* hydrogen-terminated Si(001) 2×1 surface, band of the bend of GeH bonded to Ge and two Si (4 modes per cell) at the reacting site before the step BH3(g) + H* → BH2* + H2(g) (at a surface Ge atom next to Ge), supercell cross-section 2.4 nm²: GGA-PBEsol (remark: not checked against measurements; rough, from few k-points) IR intensity per cell summed over both in-plane directions 1300 km/mol